Computed values

## potassium aluminum fluoride KAlF$_{4}$ in I$\bar{4}$m2, point defect Pb$_{K}$, sublattice concentration 1/8
PBE+D3(BJ) results
net spin magnetisation per cell: 1 μ_B
largest single-site spin moment (m$_{max}$): 0.916 μ_B

## ordered Ge$_{0.25}$Si$_{0.75}$O$_{2}$ in P$\bar{4}$, point defect V$_{O}^{0}$ (next to 1 Ge and 1 Si), supercell size: 24 atoms
PBEsol results
mean radial shift ⟨Δr⟩ of the defect's first neighbours (negative if inward): -0.306 Å
maximum host-atom displacement Δr$_{max}$: 0.751 Å